Calculated properties

## YCu2Au4 (space group I4/mmm)
r2SCAN meta-GGA results
resistivity times mean free path along worst axis: 13.9 ×10⁻¹⁶ Ω m²

## AlSiSr2 (space group P21/m)
r2SCAN meta-GGA results
resistivity times mean free path along worst axis: 72.0 ×10⁻¹⁶ Ω m²

## Zr2Ti2In (space group I4/mmm)
r2SCAN meta-GGA results
resistivity times mean free path along worst axis: 22.0 ×10⁻¹⁶ Ω m²

## CuF6Sb (space group P-31c)
r2SCAN meta-GGA results
resistivity times mean free path along worst axis: 337 ×10⁻¹⁶ Ω m²

## Mg14GaSn (space group P4/mmm)
r2SCAN meta-GGA results
resistivity times mean free path along worst axis: 12.3 ×10⁻¹⁶ Ω m²

## AlBaCu (space group Pnma)
r2SCAN meta-GGA results
resistivity times mean free path along worst axis: 78.2 ×10⁻¹⁶ Ω m²

## LaMgIrSi2 (space group I-4m2)
r2SCAN meta-GGA results
resistivity times mean free path along worst axis: 23.2 ×10⁻¹⁶ Ω m²

## Y2Ta2C3 (space group C2/m)
r2SCAN meta-GGA results
resistivity times mean free path along worst axis: 44.9 ×10⁻¹⁶ Ω m²

## AgYZn (space group C2/m)
r2SCAN meta-GGA results
resistivity times mean free path along worst axis: 19.9 ×10⁻¹⁶ Ω m²

## Si2Ta2Ti (space group P4/mbm)
r2SCAN meta-GGA results
resistivity times mean free path along worst axis: 36.8 ×10⁻¹⁶ Ω m²

## Pd6Cu2Ge (space group C2/m)
r2SCAN meta-GGA results
resistivity times mean free path along worst axis: 19.0 ×10⁻¹⁶ Ω m²

## Ga3PdSc3 (space group C2/m)
r2SCAN meta-GGA results
resistivity times mean free path along worst axis: 46.6 ×10⁻¹⁶ Ω m²

## BaCa3Pt (space group Pmn21)
r2SCAN+rVV10 results
resistivity times mean free path along worst axis: 61.5 ×10⁻¹⁶ Ω m²

## Mo4V3W4 (space group C2/m)
r2SCAN meta-GGA results
resistivity times mean free path along worst axis: 11.4 ×10⁻¹⁶ Ω m²

## Pd5Sn3 (space group Cmmm)
r2SCAN meta-GGA results
resistivity times mean free path along worst axis: 17.8 ×10⁻¹⁶ Ω m²

## AuBi2Pd5 (space group Pmma)
r2SCAN meta-GGA results
resistivity times mean free path along worst axis: 23.4 ×10⁻¹⁶ Ω m²